Computed values

With HSE06 (on a learned potential's structures, which DFT didn't relax again where its forces were small, with any size correction from that potential's own relaxations, and in HSE06's lattice), we obtain for beta-cristobalite-type germania (space group I-42d) (ion: H, by: interstitial, directions: 3) (remark: here with no correction for the supercell's size) an energy barrier for interstitial hydrogen migration in three dimensions with the HSE06 hybrid functional of 0.51 eV.

Calculations on a (110) slab of ZnIr5Mg2B2 (space group P4/mbm) with DFT (r2SCAN) (remark: on (110), next to Ir) yield a r2SCAN dissociative adsorption energy of CO (adjacent fragments) of -0.83 eV.

With hybrid DFT (HSE06), we obtain for Al2SrC2 (space group P63/mmc) a theoretical energy gap of 1.56 eV.

With DFT (r2SCAN), we obtain for a (10-16) slab of CuBa4AsS3 (space group P63/mmc) an E_surf of 0.68 J m⁻².

With DFT (r2SCAN), we obtain for V4C3Te (space group P63/mmc) a maximum on-site magnetic moment of 0.48 μ_B, a saturation magnetisation μ_0M_s of 0.20 T, an absolute value of the spin polarization at E_F of 5 % and an energy by which FM order is favored over the best competing order of 4 meV per magnetic atom.

With r2SCAN+U, we obtain for Ni15Mg8CuO24 (space group Cm) a shear modulus G of 110 GPa and a modulus of elasticity in tension of 279 GPa.

Calculations on Zn3K2Sb3 (space group P63/mcm) with r2SCAN+rVV10 yield an incompressibility of 24 GPa.

With DFT (PBEsol), we obtain for Ni16Dy6Si7 (space group Fm-3m) a mean atomic volume of 13.5 Å3/atom.